Simulation summary

Within PBEsol, Ti2SnO6 (space group C222) is found to have a calculated density of 2.740 g cm⁻³, a mean NN distance of 1.818 Å, a lattice parameter a of 5.742 Å, a lattice parameter b of 10.24 Å, a lattice parameter c of 6.396 Å and a mean distance between the titanium site and the 4 closest atoms of 1.805 Å. trigonal Al2 Lu1 O6 Yb1 (space group P-3m1, trigonal) was studied in PBEsol, where its calculated density equals 7.423 g cm⁻³, its mean NN distance equals 1.922 Å, its lattice parameter a equals 3.362 Å, its lattice parameter c equals 11.38 Å and its mean distance between the lutetium site and the 6 closest atoms equals 2.189 Å. Within PBE, tetragonal Ag1 Al1 O6 Sn2 (space group P4/mmm, tetragonal) is found to have a calculated density of 6.067 g cm⁻³, a mean NN distance of 2.150 Å, a lattice parameter a of 3.982 Å, a lattice parameter c of 8.082 Å and a mean distance between the tin site and the 6 closest atoms of 2.030 Å. trigonal C2 Nb1 Sn1 (space group P-3m1, trigonal) was studied in PBEsol, where its calculated density equals 6.829 g cm⁻³, its mean NN distance equals 2.104 Å, its lattice parameter a equals 3.642 Å, its lattice parameter c equals 9.975 Å and its mean distance between the tin site and the 5 closest atoms equals 2.304 Å.